DFT results

We ran r2SCAN + T-matrix on the point defect Cr(Ga) in GaAs (-1 charge state with 4 unpaired e⁻) (remark: not checked against measurements; the defect's scattering is probably a little low; a charged defect's resonance can depend on the cell's size; leaves out scattering by the defect's spin or reorientation; rough, as its electronic state depends on the k-points; sensitive to a small gap between the defect's levels) and found that its lowest resonant phonon-scattering frequency (sharp or broad, from the scattering phase shifts) is 0.99 THz.
We ran r2SCAN meta-GGA on Pt impurity in ZrC in Fm-3m (rich limits from the elemental reference phases or the onset of spontaneous vacancy formation, neglecting secondary compound phases) (remark: this method missed its lab check; this route is in doubt) and found that its equilibrium activation energy of diffusion by Zr vacancies, from its most stable site (Zr-rich) is 12.48 eV and its equilibrium activation energy of diffusion by Zr vacancies, from its most stable site (C-rich) is 9.27 eV.
We ran rev-vdW-DF2 on the band of the C-C stretch of CH3 bonded to C (mixed with the rock of CH3 bonded to C; bend of CH bonded to two C and Ru; the lower in wavenumber of 2 such; one mode per cell) at the reacting site after the step Si-H* + Ru(EtCp)(dmpd) → Si-Ru(EtCp)* + Hdmpd (dmpd = 2,4-dimethylpentadienyl) on Si(100)-(2×1), with one H on each dimer atom (1.2 nm² cell) (remark: the product may have lower forms) and found that its harmonic wavenumber is 964 cm-1.
When the band of the umbrella of CH3 bonded to Al and Hf (one mode per cell) at the reacting site after the step O-H* + AlMe3 → O-AlMe2* + CH4 on hydroxylated m-HfO2(-111) with 2.3 terminal and 2.3 bridging OH groups per nm² (lateral cell size 1.3 nm²) is calculated with DFT (PBEsol) (remark: not checked against measurements; the product may have lower forms), the infrared intensity (per cell, field normal to the surface) is 2.3 km/mol.
When an ordered monolayer of the amine C10H6F17N (R-NH2 → RNH2*, R = 1H,1H,2H,2H-perfluorodecyl) on Ni(111) (clean surface) (2.4 molecules per square nanometre, with 1 in the computational cell) is calculated with rev-vdW-DF2, the number of gauche bonds in the tails is 0 per cell, the mean number of bonds to the surface is 1 per molecule and the bond length from the molecule's N to the surface's Ni is 2.02 Å.
We ran RPBE//r2SCAN+rVV10 on restructured C54 TiSi2(001) with 7.7 I nm⁻² adsorbed on the initially bare surface (lateral cell area of 1.57 nm²) (remark: a rebuilt layer, which a real surface needn't reach) and found that its work function is 4.83 eV and its change in work function from the unmodified surface is 0.53 eV.
We ran PBEsol ΔSCF on r2SCAN+rVV10 geometries on a C atom (bonded to 3 C and O) of intact adsorbed tBuOH on bare Pnma-NiSi(010) (shortest cell edge along b) (coverage = 0.89/nm2) (remark: not checked against measurements; the thin slab distorts; the surface is metastable, as it has a lower form) and found that its core-level C 1s binding-energy shift (relative to C bonded to O and 3 C in gaseous tBuOH, after adding the adsorbate-free surface's work function) is -0.23 eV.
We ran DFT (PBEsol) on Mn 3-atom cluster on α-cristobalite SiO2(101) with 4.9 F per square nanometre (unreacted on the surface) (remark: the same calculation in r2SCAN+rVV10 missed its lab check; the flat form isn't level) and found that its energy of the heaped or upright form less the flat-lying form is -1.34 eV.
When an N vacancy near the interface of SiO2 on Si3N4 (model 2) (a-Si3N4 side, 1.2 Å from interface 2, site with 3 Si nearest neighbors) is calculated with r2SCAN meta-GGA (remark: one site in one model; a metastable level in HSE06; the defect moves or rebonds away from this site; the same calculation in HSE06 missed its lab check), the transition level above valence band of amorphous Si3N4 (+1/0) is 2.10 eV.
When an O atom (bonded to 2 Al at 1.72 to 1.74 Å and 1 La at 2.36 Å; bonded to the added La; 2.8 Å into the amorphous Al2O3 from the electrode's outer plane) at La on Ta's site (0.8 Å outside the electrode's outer plane) in a stack of amorphous Al2O3 between TaN(001) electrodes with 4.8 more O per nm² is calculated with r2SCAN ΔSCF (remark: atoms' shifts narrowly missed their lab check; one small model of the interface; the stack has a lower, rebuilt form; includes a wider rearrangement of the stack; atoms move off their sites; the oxide's binding energies are probably too high), the core-level O 1s binding energy (from the Fermi level, calibrated to one measured line) is 531.30 eV.
We ran r2SCAN meta-GGA on a C dangling bond (backed by three C) near the interface of SiO2 on diamond(111) (0.7 Å into the diamond from interface 1, total charge +1, reaction: C-H + H on an anion → bare C + H2) (remark: one path at one site in one model; only H's modes are counted; not checked against measurements) and found that its zero-point correction to the forward barrier (with hydrogen) is -0.221 eV, its zero-point correction to the forward barrier (with deuterium) is -0.157 eV, its zero-point correction to the reverse barrier (with hydrogen) is 0.016 eV, its zero-point correction to the reverse barrier (with deuterium) is 0.011 eV, its zero-point correction to the reaction energy (with hydrogen) is -0.237 eV and its zero-point correction to the reaction energy (with deuterium) is -0.167 eV.
We ran PBEsol on r2SCAN geometries on amorphous AlN with one added Ag atom (midgap Fermi level) (remark: not checked against measurements; a learned potential made the glass) and found that its most stable charge state is 1 e.
When an O atom (neighbours Ga at 1.84 Å (which has 4 O), Ga at 1.85 Å (4 O), In at 2.20 Å (6 O)) in a-InGaO (In:Ga = 1:1) (non-defective cell, melt-quench realization 6, spectrum broadened by 1 eV, photon energies calibrated using the experimental ZnO peak) is calculated with r2SCAN with half a core hole (remark: not checked against measurements; a learned potential made the glass), the peak cross-section of the O K-edge absorption (1st of 2 peaks) is 0.87 Mb and the peak cross-section of the O K-edge absorption (2nd of 2 peaks) is 1.25 Mb.
When the H3PO4-assisted Si-Ge hydrolysis step in aqueous etching of SiGe (modeled by the SiH3-GeH3 cluster) (3 additional explicit water molecules, 1 M etchant, direct pathway without adduct formation) is calculated with PBE0-D3(BJ)/SMD//B3LYP-D4 (remark: this method missed its lab check; the change with temperature is unreliable; ωB97M-V's barriers for Ge and SiGe are far above those from measured etch rates), the log10 of the Eyring rate per bond in s⁻¹ (80 °C, 1 mol/L of etchant) is -5.9 and the log10 of the Eyring rate per bond in s⁻¹ (160 °C, 1 mol/L of etchant) is -4.1.
When extra O atom at an interstitial site near the amorphous HfO2/amorphous InGaZnO4 interface (5.9 Å into the amorphous InGaZnO4 from interface 2, bonded to 1 In + 1 O + 1 Zn at charge 0, bonded to 1 Ga + 1 In + 1 Zn at charge -2, Fermi level at the VBM of amorphous InGaZnO4, against O2 molecules) is calculated with HISS (remark: one site in one model; not checked against measurements), the formation energy (charge 0) is 0.54 eV.
We ran r2SCAN meta-GGA on an O atom (bonded to 3 In and 1 Zn; to 2 In and 1 Zn without the defect; 3.06 Å from the defect) at an O vacancy with one H 4.0 Å away (charge -1; as H on metal; the missing O was bonded to 4 In; the metals nearest to the vacant site are In at 1.7 Å, In at 1.9 Å, In at 2.0 Å, Zn at 3.7 Å and Ga at 3.8 Å) in amorphous In-Ga-Zn oxide (In:Ga:Zn = 4:1:1) (remark: not checked against measurements; a learned potential made the glass; metals trap two of the electrons, and in HSE06 such forms are almost never as stable as charge +1; without the cell's charged background, about 0.2 eV higher per unit of positive charge; with the core hole its sign may differ) and found that its initial-state O 1s binding-energy shift (relative to its element's mean in the defect-free film) is 0.04 eV and its initial-state O 1s binding-energy shift (relative to the same atom without the defect) is 0.21 eV.
We ran rev-vdW-DF2//r2SCAN+rVV10 on a neutral B atom on Si's site in H-covered 3C-SiC(001)(2×1) (1.52 nm² slab cell) (remark: r2SCAN+rVV10 missed its lab check; a carrier lies partly on the slab's underside; may include the trapping of the dopant's carrier) and found that its segregation energy from the ninth atomic layer to the top atomic layer (negative if favourable) is -1.01 eV, its segregation energy from the ninth atomic layer to the third atomic layer (between the dimer rows) (negative if favourable) is 0.29 eV and its segregation energy from the ninth atomic layer to the top atomic layer, with that site's H gone to the gas as ½ H2 (negative if favourable) is -1.17 eV.
We ran HSE06 hybrid DFT on V_As near the interface of coherently strained In0.5Ga0.5As on InP(001) (0.8 Å deep in In0.5Ga0.5As from interface 1, site coordinated by 1 Ga and 3 In) (remark: one site in one model; this method missed its lab check) and found that its effective correlation energy U (charge +2) is -0.47 eV, its effective correlation energy U (charge +1) is 1.19 eV and its effective correlation energy U (charge 0) is -0.12 eV.
We ran RPBE-D3(0) on r2SCAN+rVV10 geometries on one F atom on free-standing monolayer h-BN with a six-atom hole (one ring) (remark: r2SCAN+rVV10 missed the one such barrier measured; the top is no saddle, but the path's highest minimum; only between two bound sites, not for getting free; leaving the opening costs more; partly strain, at r2SCAN+rVV10's lattice constant) and found that its barrier to pass through the sheet from where it lands is 0.00 eV.
We ran r2SCAN+rVV10 on the reaction O-H* + Ti(NMe2)4 → O-Ti(NMe2)3* + HNMe2 (first ligand exchange) on GaN(0001) with 0.75 ML OH and 0.25 ML H2O on the uppermost Ga atoms (ML per top Ga) (1.05 nm² slab cell) (remark: other bonds change too; the polar slab has an unscreened field; the saddle covers only a later part of the step; the saddle may be that of another motion) and found that its Bader charge of the reacting H atom at the transition state is 0.49 e, its Bader charge of the reacting Ti atom at the transition state is 2.07 e and its Bader charge of the reacting N atom at the transition state is -1.15 e.
When a C atom (in a molecule with no bond to the surface; bonded to 3 H and Si; one of 2 alike) of intact adsorbed SiMe2(NMe2)2 on a-Si3N4 with 4.3 NH2/nm² and 4.3 NH/nm² (coverage = 0.86/nm2) is calculated with PBEsol ΔSCF on r2SCAN+rVV10 geometries (remark: its lab check passed, but had no case like this; one small patch, and a learned potential made the glass; the surface is metastable, as it has a lower form), the core-level C 1s binding energy (from the vacuum level of the adsorbate-free surface, calibrated to one measured line) is 289.02 eV.
When the point defect P(O) in α-Ga2O3 in R-3c (defect charge +5, off-center P resembling an interstitial next to a vacancy, scattering by free carriers excluded, mean over crystal directions) is calculated with HSE06 (partly with r2SCAN force constants) + T-matrix and Boltzmann transport (remark: the same calculation in r2SCAN missed its lab check on dopants that give free carriers; the defect's scattering is probably a little low), the lattice thermal conductivity at 300 K (1e17 defects/cm³) is 14.7 W/(m K), the lattice thermal conductivity at 300 K (1e18 defects/cm³) is 14.6 W/(m K), the lattice thermal conductivity at 300 K (1e19 defects/cm³) is 13.5 W/(m K), the lattice thermal conductivity at 300 K (1e20 defects/cm³) is 9.21 W/(m K) and the lattice thermal conductivity at 300 K (1e21 defects/cm³) is 4.20 W/(m K).
When the reaction Zn-O + CH3OH → Zn-OCH3 + H-O of one molecule with one Zn-O bond in Zn2SiO4 (amorphous) (site: one bond selected for low TS energy, length: 1.94 Å, attacked Zn neighbours: 4 O, leaving O neighbours: 1 Si + 2 Zn, angles to the bond at O: 91°, 164°) is calculated with PBE0-D3(BJ) on r2SCAN+rVV10 geometries (remark: a learned potential made the glass), the calculated gap of the cell at Γ (before the molecule comes) is 4.80 eV and the calculated gap of the cell at Γ (with the molecule beside it, before it reacts) is 4.94 eV.
We ran LAK ΔSCF on r2SCAN geometries on an O atom (of a hydroxyl; neighbours In at 2.17 Å (which has 5 O), In at 2.28 Å (6 O); H at 0.970 Å; 0.97 Å from the defect) at interstitial H (charge -1; as a hydroxyl; nearest metals In at 2.6 Å, Ga at 2.7 Å, In at 2.8 Å, Ga at 2.8 Å and In at 2.8 Å) in amorphous multicomponent oxide with In, Ga and Zn cations in a mole ratio of 2:2:1 (remark: a learned potential made the glass; metals trap two of the electrons, and in HSE06 such forms are almost never as stable as charge +1; includes a lasting rearrangement of the glass; without the cell's charged background, about 0.2 eV higher per unit of positive charge) and found that its core-level O 1s binding-energy shift (relative to its element's mean in the defect-free film) is 0.95 eV.